- La₄SiO₈ in Pnma, No. 62: r2SCAN valence-band separation E_v1 − E_v2 0.00 eV
- BaPt(AsO₄)₂ in C2/m, No. 12: r2SCAN valence-band separation E_v1 − E_v2 0.84 eV
- strontium silver fluoride SrAg₂F₈ in I422, No. 97: r2SCAN valence-band separation E_v1 − E_v2 0.07 eV
- Na₄SiO₄ in P1̄, No. 2: r2SCAN valence-band separation E_v1 − E_v2 0.00 eV
- ordered CuI₀.₅Cl₀.₅ in I4̄2d, No. 122: r2SCAN valence-band separation E_v1 − E_v2 0.00 eV
- C₁₈H₁₃FO₂ in P2₁, No. 4: r2SCAN+rVV10 valence-band separation E_v1 − E_v2 0.20 eV
- Sr₂ScSbO₆ in C2/m, No. 12: r2SCAN valence-band separation E_v1 − E_v2 0.07 eV
- β-InSe in P63/mmc: r2SCAN+rVV10 valence-band separation E_v1 − E_v2 0.99 eV
- half-Heusler HoNiSb: r2SCAN valence-band separation E_v1 − E_v2 0.00 eV
- ordered Rb₀.₇₅Li₀.₂₅Si in Pnma, No. 62: r2SCAN valence-band separation E_v1 − E_v2 0.00 eV
- sodium lithium indium fluoride Na₃Li₃In₂F₁₂ in Ia3̄d, No. 230: r2SCAN valence-band separation E_v1 − E_v2 0.00 eV
- Rb₂GeOSe₂ in C2/m, No. 12: r2SCAN+rVV10 valence-band separation E_v1 − E_v2 0.00 eV
- Sr2Pd3O8 in C2/m: r2SCAN valence-band separation E_v1 − E_v2 0.20 eV
- Cs₂ZrGe₂O₇ in C2/c, No. 15: r2SCAN valence-band separation E_v1 − E_v2 0.00 eV
- strontium tin selenide Sr₂SnSe₄ in P2₁/c, No. 14: r2SCAN+rVV10 valence-band separation E_v1 − E_v2 0.07 eV
- K₂BaSbH in P4/mmm, No. 123: r2SCAN+rVV10 valence-band separation E_v1 − E_v2 0.00 eV